LAK on r2SCAN geometries gives an O atom (bonded to 1 In and 2 Ga; 3.41 Å from the defect) at an O vacancy holding one H (charge +1; as H on metal; the missing O was bonded to 2 In and 1 Ga; nearest metals Ga at 1.9 Å, In at 2.7 Å, Ga at 3.0 Å, Ga at 3.2 Å and In at 3.2 Å) in amorphous InGaO_x (In/Ga = 1/2) (remark: such values missed their lab check; a learned potential made the glass) a C_Q(¹⁷O) of 5.18 MHz.

r2SCAN ΔSCF on r2SCAN+rVV10 geometries gives an F atom (bonded to B, and to Zr of the surface; accepting an H bond from O; one of 2 alike) of intact adsorbed BF3 on hydroxylated monoclinic ZrO2(-111), with 4.5 bridging OH per nm² (coverage 0.75 per nm²) (remark: not checked against measurements; a bond of the surface opens) a ΔBE(F 1s) vs. F bonded to B in BF3(g) of -3.68 eV, an initial-state term of ΔEB(F 1s) relative to F attached to B in BF3 gas of -1.28 eV and a final-state term of ΔBE(F 1s) vs. gas-phase BF3 (reference F bonded to B) of -2.40 eV.

r2SCAN meta-GGA gives Bi substituted at the Cu position in non-crystalline Cu50Ta50 (mean across local environments, one per site) (remark: this method missed its lab check; a learned potential made the glass; only 1 site gave a value; sites were chosen for an easy hop of the host's atom) a relative activation energy for vacancy hopping vs Cu (barrier difference less binding) of -0.38 eV.

a mean-field microkinetic model on optB88-vdW//rev-vdW-DF2 (worse than guessing on published processes) predicts that thermal ALD of Mo2N on Mo/N-terminated β-Mo2N(001) from Mo((CH3)3CN)2(N(CH3)2)2, then (CH3)3CNH2 (doses: 10 Pa for 2 s then 100 Pa for 10 s, with 5 s purges) (remark: this model missed its lab check; the model lacks some of a nitride's states, so a lack of growth may be false; the model has no sink for the precursor's carbon, so any that stays limits growth; saturation is unsure, as dense layers rebuild the surface; no growth of Mo2N, with solid C favoured; that may be false, as this functional puts deposition too far uphill) has a net Mo loading per cycle at T = 400 °C of 0.00 atoms/nm² and a net N loading per cycle at T = 400 °C of 0.00 atoms/nm².